formula & space group & case & functional & result \\
\hline
RuO4 & C2/c & -0.75% biaxial strain in the (100) plane & rev-vdW-DF2 & strain energy 0.388 meV atom⁻¹; half-trace of the in-plane stress tensor (compression negative) -0.205 GPa \\
Li$_{6}$PBi & P-6m2, no. 187 & (0001) plane strained biaxially by -0.75% & PBEsol & strain energy 0.628 meV atom⁻¹; half-trace of the in-plane stress tensor (compression negative) -0.777 GPa \\
RuNiAl$_{2}$ & Cmmm, no. 65 & ε_[100] = +1%, uniaxial & PET-MAD-S 1.6 (machine-learned potential) & strain energy 1.028 meV atom⁻¹; stress along the uniaxial loading direction (positive for tension) 2.600 GPa \\
WSnS4 & Imma & -3% biaxial strain in the (001) plane & MACE-MPA-0 (machine-learned potential) & strain energy 13.34 meV atom⁻¹; half-trace of the in-plane stress tensor (compression negative) -3.436 GPa \\
MgZn$_{3}$O$_{4}$ & P3m1, no. 156 & (0001) plane strained biaxially by -1% & rigid-ion Morse (force field) & strain energy 1.325 meV atom⁻¹; half-trace of the in-plane stress tensor (compression negative) -1.843 GPa \\
Cs$_{2}$AuF$_{4}$ & I4/mmm, no. 139 & (001) plane strained biaxially by +2.4% & PET-MAD-S 1.6 (machine-learned potential) & strain energy 4.430 meV atom⁻¹; half-trace of the in-plane stress tensor (compression negative) 1.268 GPa \\
HfZrTi$_{2}$O$_{8}$ & Cm, no. 8 & -3% strain along [010], no Poisson relaxation & PET-OMAD-S (machine-learned potential) & strain energy 10.37 meV atom⁻¹; stress along the uniaxial loading direction (positive for tension) -8.468 GPa \\
KTaO3 & Pm-3m & -1.5% uniaxial strain along [111] & r2SCAN & strain energy 2.484 meV atom⁻¹; stress along the uniaxial loading direction (positive for tension) -4.178 GPa \\